Ti2As2O in Cmcm; MACE-MPA-0 (machine-learned potential); formation energy -1.24 eV/atom
Ga3AlAs3N in Pm; PBEsol; formation energy -0.28 eV/atom
ZrBr2Cl2 in P2; PBE+D3(BJ); formation energy -1.80 eV/atom
Mg5ZnSi2O10 in C2/m; PBE; formation energy -2.60 eV/atom
MgZn3S2Se2 in P3m1; PBEsol+D3(BJ) (remark: doubtful: it includes the strain energy of another functional's geometry); formation energy -0.77 eV/atom
Al5Ga3Te3Se3S2 in Pm; LDA (remark: doubtful: it includes the strain energy of another functional's geometry); formation energy -0.55 eV/atom
SbAsI6 in R3; MACE-MPA-0+D3(BJ) (machine-learned potential); formation energy -0.64 eV/atom
Zr2CN in P4/mmm; PBE; formation energy -1.39 eV/atom
In3GaSe6 in R3; LDA; formation energy -0.46 eV/atom
MoSTe in P-3m1, freestanding sheet, 1 layer thick; LDA; formation energy -0.60 eV/atom
RuNi in R-3m; PBE; formation energy 0.17 eV/atom
Sr2Ir3O8 in R-3m; PBEsol; formation energy -1.50 eV/atom
Si2GeP4 in P2_1/m; optB86b-vdW (remark: doubtful: it includes the strain energy of another functional's geometry); formation energy 0.16 eV/atom
VAsBr in P3m1, freestanding sheet, 1 layer thick; MS2 (remark: doubtful: it includes the strain energy of another functional's geometry); formation energy -0.34 eV/atom
TaTi3Ge2Si6 in C2; PBEsol (remark: doubtful: it includes the strain energy of another functional's geometry); formation energy -0.59 eV/atom
HfZr2Si3O12 in P2; PBE (remark: doubtful: it includes the strain energy of another functional's geometry); formation energy -3.02 eV/atom